Computed values

* low-density a-InGaZnO4 (ρ = 4.75 g/cm³), O atom (bonded to 1 In and 2 Ga; 3.74 Å from the defect) at interstitial H (charge -1; as a hydroxyl; nearest metals Ga at 2.3 Å, In at 2.6 Å, Zn at 3.0 Å, Ga at 3.1 Å and In at 3.1 Å): r2SCAN (remark: not checked against measurements; a learned potential made the glass; metals trap two of the electrons, and in HSE06 such forms are almost never as stable as charge +1; without the cell's charged background, about 0.2 eV higher per unit of positive charge; with the core hole its sign may differ) O 1s XPS binding energy shift (initial-state approximation) referenced to the mean of all O sites in the defect-free film 0.32 eV, defect-induced initial-state shift in the O 1s binding energy of the same atom 0.13 eV